Simulation summary

According to LAK on r²SCAN geometries, heavily doped GaAs (F-43m) with 1.56% substitution of Ga by Zr ([Zr] = 3.4×10²⁰ cm⁻³) (neutral dopants in a periodic supercell, undoped r2SCAN lattice parameters, without SOC) (remark: not checked against measurements) has a first moment of the majority-spin Zr d-derived conduction-band level, measured from the VBM of 2.27 eV, a bottom of the majority-spin zirconium d band within the conduction band above the valence-band edge of 2.08 eV, an upper band edge of the majority-channel Zr d states in the conduction band relative to the VBM of 2.40 eV, an electron filling of the spin-majority Zr d-derived level in the conduction band of 0.0 % and a Zr site-projected fraction of the majority-channel Zr d-like CB states of 32 %. According to r²SCAN+rVV10, the reaction La(CF3COO)2* + Cl* → La vacancy + LaCl(CF3COO)2(g) at a top La atom (originally bonded to 8 Cl) on LaCl3 (10-10) (1.96 nm² supercell) (remark: not checked against measurements) has a desorption energy of the volatile etch product of 5.11 eV. At the CCSD(T) with measured sublimation enthalpies and rev-vdW-DF2's formation energy of the solid level, the reaction 5 Mo(N(CH3)2)4(g) + Si3H8(g) → Mo5Si3(s) + 14 HN(CH3)2(g) + 6 CH3NCH2(g) shows a reaction enthalpy ΔH at T = 298 K of -8.56 eV. According to HSE06 ΔSCF on r²SCAN+rVV10 geometries, a Si atom (in SiH3; bonded to 3 H, and to Cl of the surface) of reacted Si2H6 (split into SiH3 (on Si) and ClH3Si (with Cl from the slab, with no bond to the surface)) on Cl-capped Si(111) with Cl bonded 1:1 to the top-layer Si atoms (coverage = 0.87/nm2) (remark: not checked against measurements; other products may be lower) has a Si 2p3/2 core-level shift (CLS) from the line of Si with bonds to 3 H and to Si in gas-phase Si2H6 of 0.46 eV. According to rev-vdW-DF2, SiH3CH3(a) → SiH2CH3(a) + H(a) on Si-terminated NbSi2(10-12) predosed to a coverage of 5.2 I atoms/nm² (supercell area of 1.53 nm²) (remark: the surface itself rearranges; the layer rearranges into a higher form than its reference, and a lower one may exist) has a length of the breaking Si-H bond in the transition state of 1.98 angstrom, an abs(ν_imag) at the TS, rigid slab of 221 cm⁻¹, a Bader charge on the adsorbate in the transition state (net) of -0.56 e and a ZPE(TS) − ZPE(reactant state) of -0.07 eV. At the HSE06 on r²SCAN+rVV10 geometries level, tetragonal (P42/nmc) Hf0.5Zr0.5O2 with Se on 6.25% of the anion sites (stress-free, one quasi-random Hf16Zr16O60Se4 cell) (remark: the same calculation in r2SCAN+rVV10 missed its lab check; the tetragonal cell is distorted, and is tetragonal only on average) shows an energy difference from the polar Pca2_1 phase, E − E(Pca2_1) of 24.7 meV per formula unit. At the LAK on r²SCAN geometries level, a Zn atom (with a share of the trapped electrons; neighbours O at 1.91 and 1.99 Å; nearest metal Ga at 2.35 Å; 4.66 Å from the defect) at interstitial H (charge -1; as a hydroxyl; nearest metals Ga at 2.5 Å, Zn at 2.6 Å, Zn at 2.7 Å, Ga at 2.7 Å and Ga at 3.6 Å) in gallium zinc oxide (amorphous, 1 Ga per 1 Zn) (remark: such values missed their lab check; a learned potential made the glass; metals trap two of the electrons; includes a lasting rearrangement of the glass) shows a nuclear quadrupole coupling constant C_Q of ⁶⁷Zn of 40.5 MHz and a quadrupolar asymmetry parameter ηQ of 0.38. According to r²SCAN with semicore states, an In atom (bonded to 6 O at 2.14 to 2.29 Å) in amorphous oxide with a metal composition of In:Ga:Zn = 5:1:3 (defect-free, melt-quenched sample 6) (remark: such values missed their lab check, which had only other elements; a learned potential made the glass) has a ¹¹⁵In quadrupolar coupling constant C_Q of -147 MHz. According to HISS, Cl on O's site in amorphous In-Ga oxide (In:Ga = 1:2) (at an O site originally bonded to Ga at 1.94 Å, Ga at 1.97 Å, In at 2.19 Å) (remark: a learned potential made the glass; not checked against measurements; one site in one model) has a Fermi level, counted upwards from the conduction band minimum, at which the ion takes two electrons and parts into a neutral O vacancy and a distant ion (charge +1) of 0.58 eV. According to HSE06 (partly with r²SCAN force constants) + T-matrix and Boltzmann transport, the N vacancy in wurtzite indium nitride in P63mc (N_defect = 1e20 cm^-3, charge state +1, free-carrier scattering omitted) (remark: the same calculation in r2SCAN missed its lab check on dopants that give free carriers; the defect's scattering is probably a little low; a lower structure may have been missed; this charge state may not be the stable one) has a mean phonon-defect scattering rate τ⁻¹ at a frequency of 0.5 THz of 0.041 ns⁻¹, a mean phonon-defect scattering rate τ⁻¹ at a frequency of 1 THz of 1.2 ns⁻¹, a mean phonon-defect scattering rate τ⁻¹ at a frequency of 1.5 THz of 100 ns⁻¹, a mean phonon-defect scattering rate τ⁻¹ at a frequency of 2 THz of 93 ns⁻¹, a mean phonon-defect scattering rate τ⁻¹ at a frequency of 3 THz of 52 ns⁻¹ and a mean phonon-defect scattering rate τ⁻¹ at a frequency of 4 THz of 61 ns⁻¹. At the r²SCAN on PBEsol geometries level, the gold vacancy at the 60° dislocation with b = 1/2⟨110⟩ in Au (gold) in Fm-3m (slip vector 1/2⟨110⟩ on (111), line sense along ⟨110⟩, one defect per 8.7 Å of dislocation length) (remark: this method missed its lab check in other metals) shows a defect–dislocation interaction energy, with attraction counted as positive of 0.04 eV. According to harmonic transition-state theory on RPBE//rev-vdW-DF2, the reaction Si3H8* → SiH3SiH2SiH2* + H* on Si-terminated CoSi2(111) precovered with 2.7 Me-amd per nm² (1.49 nm² cell, Me-amd: N,N'-dimethylacetamidinate) (remark: the layer rearranges into a lower form than its reference; the layer has a lower arrangement that the search missed) has a log₁₀(k_−1/s⁻¹), reverse step, per site with θ = 1 for each reacting adsorbate, T = 300 °C of -4.6.